Formula & Symmetry & System & Method & Result \\
\hline
Nb$_{48}$Te$_{15}$Br & Pm$\bar{3}$, No. 200 & - & DFT (PBEsol) & mean density of states in a window of roughly ±0.4 eV centred on E$_F$ 0.537 states/eV per atom \\
V$_2$ZnN & P6$_3$/mmc, No. 194 & neutral nitrogen-on-zinc antisite defect (N$_\text{Zn}$), supercell size: 32 atoms & vdW-DF3-opt1 & mean density of states in a window of roughly ±0.4 eV centred on E$_F$ 0.658 states/eV per atom \\
rocksalt PuSb & - & tungsten dopant on a plutonium site (W$_\text{Pu}$), with 25% tungsten & r2SCAN meta-GGA & mean density of states in a window of roughly ±0.4 eV centred on E$_F$ 1.269 states/eV per atom; near-E$_F$ spin polarization 91.88 %; total magnetic moment per cell 17.95 Bohr magnetons; highest spin moment of any atom 4.890 Bohr magnetons \\
EuPt$_4$In & F$\bar{4}$3m, No. 216 & - & r²SCAN-L & mean density of states in a window of roughly ±0.4 eV centred on E$_F$ 1.481 states/eV per atom; near-E$_F$ spin polarization 74.79 %; highest spin moment of any atom 6.398 Bohr magnetons \\
HfTi$_4$NbN$_6$ & Pm, No. 6 & neutral boron interstitial (B$_\text{i}$), supercell size: 24 atoms & DFT (PBEsol) & mean density of states in a window of roughly ±0.4 eV centred on E$_F$ 0.388 states/eV per atom \\
V5BGe3 & P63/mcm & Ti substituting for V (8-fold site), 1 in 20 & HSE12s & mean density of states in a window of roughly ±0.4 eV centred on E$_F$ 0.441 states/eV per atom \\
Y$_2$Ni$_3$Cu & P6$_3$/mmc, No. 194 & - & HSE06 hybrid DFT & mean density of states in a window of roughly ±0.4 eV centred on E$_F$ 0.397 states/eV per atom \\
HfPt4In & P21/m & - & DFT (PBEsol) & mean density of states in a window of roughly ±0.4 eV centred on E$_F$ 0.382 states/eV per atom \\